Q: What does DFT (r2SCAN) give for GaAu4Sr2Si3 (0 0 1) (P-4m2) (terminated by a half-occupied layer of Au, with Sr beneath and, on the other side, terminated by a half-occupied layer of Au, with GaSi beneath)?
A: The average surface formation energy is 1.04 J/m² and the mean tensile surface stress averaged over in-plane directions is 1.4 N/m.

Task: estimate the r2SCAN+rVV10 result for orthorhombic antiperovskite Sr3SiO (0 1 0) (terminated by a half-occupied layer of Sr, with O beneath and, on the other side, terminated by a half-occupied layer of Sr, with SrSi beneath).
Answer: average surface formation energy 1.04 J/m² and mean tensile surface stress averaged over in-plane directions 0.1 N/m

Q: What does DFT (r2SCAN) give for NiFeTi2Sb2 (01-12) (R3m) (terminated by 2 Ti, with FeNi beneath and, on the other side, terminated by 2 Sb, with FeNi beneath)?
A: The average surface formation energy is 1.86 J/m² and the mean tensile surface stress averaged over in-plane directions is 1.1 N/m.

Task: estimate the r2SCAN+rVV10 result for the (0001) surface of BiInTe2 (R3m) (ending in half a plane of In over Te).
Answer: average surface formation energy 0.29 J/m² and mean tensile surface stress averaged over in-plane directions 0.1 N/m

Task: estimate the DFT (r2SCAN) result for the (100) surface of MnIr5Al4 (P4/mmm) (ending in 5 Ir over MnAl4 and, on the other side, ending in MnAl4 over 5 Ir).
Answer: average surface formation energy 3.16 J/m² and mean tensile surface stress averaged over in-plane directions 3.3 N/m

Q: What does DFT (r2SCAN) give for Mn5Si3-type Y5Si3 (0001) (Y3Si3-terminated, with 2 Y beneath and, on the other side, terminated by 2 Y, with Y3Si3 beneath)?
A: The average surface formation energy is 1.22 J/m² and the mean tensile surface stress averaged over in-plane directions is 0.4 N/m.

Q: What does DFT (r2SCAN) give for Mg23Sr6 (1 1 0) (Fm-3m) (Sr2Mg11-terminated, with 2 Mg beneath and, on the other side, terminated by 2 Mg, with 2 Sr beneath)?
A: The average surface formation energy is 0.69 J/m² and the mean tensile surface stress averaged over in-plane directions is 0.3 N/m.

Task: estimate the DFT (r2SCAN) result for Rh4Mg3Sb (10-11) (R-3m) (Mg-terminated, with Rh, Mg, Rh and Sb beneath and, on the other side, Rh-terminated, with Mg, Rh and Sb beneath).
Answer: average surface formation energy 1.91 J/m² and mean tensile surface stress averaged over in-plane directions 1.2 N/m

Q: What does DFT (r2SCAN) give for L12 Al3Ti (1 0 0) (terminated by 2 Al, with TiAl beneath and, on the other side, TiAl-terminated, with 2 Al beneath)?
A: The average surface formation energy is 1.58 J/m² and the mean tensile surface stress averaged over in-plane directions is 2.3 N/m.

Q: What does DFT (r2SCAN) give for the (001) surface of SrGa2S4 (Fddd) (ending in half a plane of Sr over S)?
A: The average surface formation energy is 0.53 J/m² and the mean tensile surface stress averaged over in-plane directions is -0.4 N/m.

Task: estimate the DFT (r2SCAN) result for ZrHfN (10-10) (P3m1) (Zr-terminated, with N beneath and, on the other side, Hf-terminated, with N beneath).
Answer: average surface formation energy 2.45 J/m² and mean tensile surface stress averaged over in-plane directions 2.5 N/m

Task: estimate the DFT (r2SCAN) result for Sn2PtIrSr (0 0 1) (P4/nmm) (terminated by a half-occupied layer of Sr, with Sn beneath and, on the other side, terminated by a half-occupied layer of Sr, with Ir beneath).
Answer: average surface formation energy 1.11 J/m² and mean tensile surface stress averaged over in-plane directions 0.9 N/m

Q: What does DFT (r2SCAN) give for the (001) surface of LiLa2ReO6 (P21/c) (ending in 2 O over LiRe and, on the other side, ending in La2O2 over 2 O)?
A: The average surface formation energy is 1.02 J/m² and the mean tensile surface stress averaged over in-plane directions is 0.8 N/m.

Q: What does r2SCAN+rVV10 give for MgCu2SiTe3S (1 1 -1) (Cm) (Cu-terminated, with Te beneath and, on the other side, Te-terminated, with Si beneath)?
A: The average surface formation energy is 0.60 J/m², the empty surface state depth below EC is 0.29 eV and the mean tensile surface stress averaged over in-plane directions is 0.6 N/m.

Task: estimate the DFT (r2SCAN) result for ordered In0.125Ga0.875N (1 1 0) (Cm) (InGa-terminated, with 2 N beneath and, on the other side, terminated by 2 Ga, with N beneath).
Answer: average surface formation energy 2.47 J/m² and mean tensile surface stress averaged over in-plane directions 0.1 N/m

Task: estimate the r2SCAN+rVV10 result for the (10-11) surface of Th5Bi3 (P63/mcm) (ending in Bi over Th and, on the other side, ending in 2 Th over Bi).
Answer: average surface formation energy 1.13 J/m² and mean tensile surface stress averaged over in-plane directions 1.1 N/m